Calculated properties

Compound & Space group & Theory & Remark & V/N [Å³ per atom] \\
\hline
intermetallic RuNiCu$_2$ & R3m, no. 160 & MACE-MPA-0 (machine-learned potential) & - & 12.4 \\
W2CrAlN2 & P4mm & SevenNet-0 (machine-learned potential) & doubtful: it relaxed to a cell whose proportions differ from the given one's by over 8% & 10.7 \\